Computed values

[r2SCAN meta-GGA] Hf10VSnSb4 (space group C2), W substituting for Hf (6-fold site), 1 in 20: lattice parameter along the a axis = 12.29 Å, cell length b = 10.98 Å, cell length c = 5.571 Å, mean distance between the dopant and its 6 nearest neighbours = 2.801 Å, relative variation of the volume per atom = -1.312 %
[r²SCAN+SOC] Nb2W3Mo4 (space group P-3m1), (10-10) surface, 7.7 Å film: surface energy γ = 3.38 J/m^2
[MS1] rhombohedral Ta₂W₃Mo₂(101̄1) slab (space group R3̄m), thickness t = 11.4 Å: mean density of states in a window of roughly ±0.2 eV centred on E_F = 0.707 states/eV per atom
[HISS] GeO2 (space group Ima2), Sn substituting for Ge, 8.33% Sn: calculated largest E_g near the Fermi energy = 6.654 eV, calculated occupied-unoccupied gap = 6.654 eV [experimental value: undoped GeO2 (rutile, P42/mnm): band gap 4.68 eV]
[DFT (PBEsol)] PdAgO2 (space group P2/m), (001) surface, 14.0 Å film: surface energy γ = 0.92 J/m^2
[PET-OMAD-S (machine-learned potential)] Hg4Si3GeS4 (space group Cm): heat of formation = -0.13 eV atom⁻¹
[r²SCAN+SOC] La7Zr (space group Fm-3m), Ca substituting for La (next to 12 La), 1 in 28 (remark: doubtful): substitution energy = 0.40 eV
[r2SCAN meta-GGA] hcp barium(0001) slab (space group P6₃/mmc), thickness t = 10.7 Å: z_max − z_min of the slab's atomic positions = 7.217 Å
[r²SCAN-L] SrAl (space group R-3m) (remark: doubtful: it includes the strain energy of another functional's geometry): heat of formation = -0.26 eV atom⁻¹
[r2SCAN meta-GGA] tetragonal Zr₅Al₃(1 0 1) slab (space group I4/mcm), thickness t = 12.0 Å: mean density of states in a window of roughly ±0.2 eV centred on E_F = 1.154 states/eV per atom
[r²SCAN+rVV10] tetragonal FeRh₄ZnIn₂ (space group P4/mmm), neutral V_In center (site 1 of 2), supercell size: 32 atoms: mean density of states in a window of roughly ±0.4 eV centred on E_F = 0.378 states/eV per atom, spin polarization near the Fermi level = -14.78 %, total magnetic moment per cell = 19 Bohr magnetons, largest on-site spin moment = 3.542 Bohr magnetons
[r2SCAN meta-GGA] tetragonal Hg₂Zn₂Se₃Te (space group P4̄m2), Mg_Zn center, site fraction 1/8: lattice parameter along the a axis = 4.260 Å, cell length c = 12.13 Å, mean distance between the dopant and its 4 nearest neighbours = 2.584 Å, relative variation of the volume per atom = 0.897 %
[DFT (PBEsol)] TaNbW2 (space group P4/mmm), (110) surface, 4.5 Å film: workfunction = 4.64 eV
[optPBE-vdW] zinc-blende MgSe (space group F-43m), Re substituting for Mg, 1 in 27: calculated largest E_g near the Fermi energy = 2.023 eV, calculated occupied-unoccupied gap = 0.000 eV [experimental value: undoped MgSe (zinc blende, F-43m): band gap 4.05 eV (300 K)]
[HSE06 hybrid DFT] PtPdCu2 (space group Fm-3m), (110) surface, 8.4 Å film: calculated electronic band gap = 0.00 eV
[MACE-MPA-0 (machine-learned potential)] rhombohedral BaZn₂Al (space group R3m): lowest optical phonon frequency at Γ (imaginary shown as negative) = 47.18 1/cm
[DFT (PBEsol)] Cd5HgSe4Te2 (space group Cm), neutral Se-on-Te antisite (next to 4 Cd), 36-atom cell, from the pure elements: E_f = -0.43 eV
[DFT-LDA] trigonal MgMn₂O₈ (space group P3̄m1), two-dimensional crystal, layer count 1: electron affinity (EA) = 6.80 eV
[DFT (PBEsol)] tetragonal Au₈Al(1 0 1) slab (space group I4/mmm), thickness t = 10.8 Å: average nearest-neighbor distance ⟨d_NN⟩ = 2.724 Å, z_max − z_min of the slab's atomic positions = 9.400 Å, separation of the closest pair of atoms = 2.616 Å
[HISS] WCo3, (100) film, about 8 Å thick ({0001} on the underlying hexagonal axes), with Cu for the outermost Co: calculated electronic band gap = 0.00 eV
[DFT (PBEsol)] tetragonal Rb₅RhSeO₂ (space group P4/mmm), neutral V_Se center, supercell size: 36 atoms: total magnetic moment per cell = 8 Bohr magnetons, largest on-site spin moment = 0.935 Bohr magnetons
[r2SCAN meta-GGA] triclinic TlSbSe₂ (space group P1), As_Se center (site 1 of 8), site fraction 1/16: calculated largest E_g near the Fermi energy = 0.829 eV, calculated occupied-unoccupied gap = 0.000 eV [experimental value: undoped TlSbSe2 (monoclinic, P21): band gap 0.82 eV (single crystal)]
[HSE06 hybrid DFT] corundum V2O3 (space group R-3c): largest on-site spin moment = 1.639 Bohr magnetons [experimental value: ordered moment 1.2 μB (for V)]
[DFT (PBEsol)] CaMgRuH6 (space group F-43m), Fe substituting for Ru, 1 in 4: substitution energy = 0.42 eV